{"formula": "Si(100)-(2×1), with one Cl on each dimer atom", "case": "etch step (*Si)2(*SiCl)SiCl → the surface without it + SiCl2(g) (SiCl2 leaving, with its neighbour's Cl; doped with As; As in place of a subsurface Si, two bonds from the site), 1.18 nm² cell", "xc": "RPBE//r2SCAN+rVV10", "remark": "r2SCAN+rVV10 missed its lab check on barriers; a state is metallic, and so sensitive to the k-mesh; for the first to leave a perfect terrace; for very heavy doping, and the dopant's effect is uncertain by about 0.1 eV; the products lie above the transition state; the saddle covers only part of the step", "energy barrier [eV]": 1.80, "ΔE_overall (maximum of later-state minus earlier-state energy, incl. desorption) [eV]": 3.39}
{"formula": "otherwise hydrogen-covered germanium (001)-(2×1) surface", "case": "reaction CH3* + H* → CH4(g) (recombinative desorption) at the two atoms of one dimer (Ge-CH3 and Sn-H), 2.56 nm² cell", "xc": "rev-vdW-DF2//r2SCAN+rVV10", "remark": "r2SCAN+rVV10 missed its lab check on barriers; the surface rearranged as it relaxed", "activation barrier [eV]": 1.77, "reverse barrier from the adsorbed products [eV]": 1.63}
{"formula": "vitreous GeO2", "case": "reaction Ge-O + NH3 → Ge-NH2 + H-O of one molecule with one Ge-O bond, at the bond with the lowest transition state found", "xc": "r2SCAN+rVV10", "remark": "barely checked against measurements; a learned potential made the glass; probably about 0.2 eV too low, to judge by coupled cluster on molecules; not counting bonds whose product is barely a minimum", "activation energy relative to the molecule's lowest-energy state next to the bond [eV]": 0.61}
{"formula": "otherwise chlorine-covered germanium (001)-(2×1) surface", "case": "reaction CH3* + H* → CH4(g) (recombinative desorption) at the two atoms of one dimer (Ge-CH3 and Ge-H), 2.56 nm² cell", "xc": "HSE06-D3(BJ)//r2SCAN+rVV10", "remark": "r2SCAN+rVV10 missed its lab check on barriers", "activation barrier relative to the start of the reaction pathway [eV]": 2.41, "reverse barrier from the adsorbed products [eV]": 1.53}
{"formula": "hydroxylated wurtzite ZnO(0001) with 5.6 bridging OH/nm²", "case": "reaction O-H* + Ta(NMe2)5 → O-Ta(NMe2)4* + HNMe2 (first ligand exchange), 1.08 nm² cell", "xc": "HSE06-D3(BJ)//r2SCAN+rVV10", "remark": "r2SCAN+rVV10 missed its lab check on barriers; the polar slab has an unscreened field", "activation barrier relative to the adsorbed state [eV]": 0.32, "saddle-point energy relative to the separated reactants [eV]": -1.33, "reverse barrier from the adsorbed products [eV]": 0.06}
{"formula": "β-Si3N4(0001) with 6.0 F and 6.0 NH per nm²", "case": "etch step (*N)2(*NH)SiF + COF2(g) → (*N)2SiF2 + *NH(COF) (COF2 breaking the Si-N back bond (to *NH)), 1.50 nm² cell", "xc": "HSE06-D3(BJ)//r2SCAN+rVV10", "remark": "r2SCAN+rVV10 missed its lab check on barriers", "activation barrier relative to the adsorbed reactants [eV]": 2.81, "relative TS energy (separated reactants = 0) [eV]": 2.51, "Ea,rev [eV]": 0.76, "overall energy barrier (largest rise from any state to a later one) [eV]": 2.81}
{"formula": "α-cristobalite SiO2(101) surface with a single-silanol density of 4.9 nm⁻²", "case": "reaction O-Fe(iPr-amd)* + HCOOH → O-Fe(O2CH)* + HiPr-amd (co-reactant's ligand exchange; following O-H* + Fe(iPr-amd)2 → O-Fe(iPr-amd)* + HiPr-amd; the grafted Fe is bonded to one O and one OH of the surface; iPr-amd = N,N'-diisopropylacetamidinato), 1.63 nm² cell", "xc": "r2SCAN+rVV10", "remark": "this method missed its lab check on barriers; a lower path may exist", "activation barrier relative to the adsorbed state [eV]": 0.12, "saddle-point energy relative to the separated reactants [eV]": -0.64, "reverse barrier from the adsorbed products [eV]": 0.58, "ΔE‡_overall, largest rise from any state to a subsequent one, desorption step included [eV]": 1.29}
{"formula": "clean (010)-oriented α-MoO3 slab", "case": "ligand transfer O* + GeF4 → O-GeF3* + F*, which hands F to a top Mo atom (originally bonded to 6 O), 1.29 nm² cell", "xc": "ωB97M-V//r2SCAN+rVV10", "remark": "not checked against measurements; the slab may be too thin", "activation barrier relative to the adsorbed state [eV]": 0.92, "transition-state energy vs. reactants at infinite separation [eV]": 0.55, "reverse reaction barrier [eV]": 0.13, "overall barrier (largest rise from any state to a later one) [eV]": 0.92}
{"formula": "otherwise H-covered diamond(110)", "case": "reaction Cl* + H* → HCl(g) (recombinative desorption) at two bonded surface atoms (C-Cl and C-H), 1.07 nm² cell", "xc": "rev-vdW-DF2//r2SCAN+rVV10", "remark": "r2SCAN+rVV10 missed its lab check on barriers; a higher saddle may lie on the way; the saddle may be that of another motion", "activation barrier [eV]": 2.25, "reverse barrier from the adsorbed products [eV]": 0.09, "ΔE‡_overall, largest rise from any state to a subsequent one, desorption step included [eV]": 2.35}
{"formula": "LaF3(0001) facet", "case": "ligand transfer F* + SiFCl3 → Cl* + SiF2Cl2, which hands Cl to a top La atom (originally bonded to 9 F), 1.33 nm² cell", "xc": "HSE06-D3(BJ)//r2SCAN+rVV10", "remark": "r2SCAN+rVV10 missed its lab check on barriers; a lower path may exist; other bonds change too", "activation barrier relative to the adsorbed state [eV]": 0.36, "transition-state energy vs. reactants at infinite separation [eV]": -0.49, "reverse barrier from the adsorbed products [eV]": 0.77}
{"formula": "bare Co(0001)", "case": "reaction Ti(NMe2)4 → Ti(NMe2)3* + NMe2* (dissociative adsorption), 0.84 nm² cell", "xc": "r2SCAN+rVV10", "remark": "this method missed its lab check on barriers; crowded by its periodic images", "activation barrier relative to the adsorbed state [eV]": 0.52, "saddle-point energy relative to the separated reactants [eV]": -1.78, "Ea,rev [eV]": 0.33, "overall energy barrier (largest rise from any state to a later one) [eV]": 0.52}
{"formula": "bare monoclinic WO3(001)", "case": "reaction H2O → OH* + H* (dissociative adsorption), 1.08 nm² cell", "xc": "rev-vdW-DF2//r2SCAN+rVV10", "remark": "r2SCAN+rVV10 missed its lab check on barriers", "activation barrier relative to the adsorbed state [eV]": 1.19, "saddle-point energy relative to the separated reactants [eV]": 0.13, "Ea,rev [eV]": 0.03, "overall energy barrier (largest rise from any state to a later one) [eV]": 1.19}
{"formula": "F-terminated Si0.5Ge0.5(100)-(2×1) surface with one F per dimer atom", "case": "etch step (*Ge)GeF3 + HF(g) → *GeH + GeF4(g) (HF breaking the last Ge-Ge back bond; once the site has reacted with 2 F2), 1.22 nm² cell", "xc": "RPBE//r2SCAN+rVV10", "remark": "r2SCAN+rVV10 missed its lab check on barriers; one random arrangement of the alloy", "activation barrier relative to the adsorbed state [eV]": 2.02, "transition-state energy vs. reactants at infinite separation [eV]": 2.00, "reverse barrier from the adsorbed products [eV]": 1.99}
{"formula": "H-terminated InN(000-1)", "case": "reaction NH2(g) + H* → NH3(g) (abstraction by a radical) at a surface N atom, H on three top atoms in four, 1.30 nm² cell", "xc": "HSE06-D3(BJ)//r2SCAN+rVV10", "remark": "r2SCAN+rVV10 missed its lab check on barriers; the barrier may be largely the molecule's release from another site", "activation barrier relative to the adsorbed state [eV]": 0.61, "saddle-point energy relative to the separated reactants [eV]": 0.03, "reverse barrier from the adsorbed products [eV]": 0.56}
{"formula": "uncovered Pt(111) surface", "case": "reaction Me* + H* → CH4 (ligand's removal by adsorbed hydrogen; following CH4 → Me* + H*), 1.07 nm² cell", "xc": "r2SCAN+rVV10", "remark": "not checked against measurements; its electronic state is in doubt", "activation barrier [eV]": 0.85, "reverse barrier from the adsorbed products [eV]": 0.62}
{"formula": "clean rutile-type SnO2(110)", "case": "etch step CCl4(g) → CCl3 (near the surface, with no covalent bond to it) + Cl (on 1 Sn), where the CCl3 is held as a cation (CCl4 breaking its C-Cl bond), 1.29 nm² cell", "xc": "rev-vdW-DF2//r2SCAN+rVV10", "remark": "not checked against measurements; sensitive to the slab's thickness", "activation barrier relative to the adsorbed reactants [eV]": 0.38, "relative TS energy (separated reactants = 0) [eV]": -0.40, "overall energy barrier (largest rise from any state to a later one) [eV]": 0.40}